Simulation summary

Compound & Symmetry & Method & Unit-cell parameter a [angstrom] & Cell parameter along the c axis [angstrom] & ρ [g/cm³] & avg. NN distance r$_{NN}$ [angstrom] & Mean interatomic distance between iron and its 6 nearest neighbouring atoms [angstrom] \\
\hline
Li2FeO2 & P-3m1 & DFT-PBEsol & 3.070 & 5.224 & 3.962 & 1.938 & 2.178 \\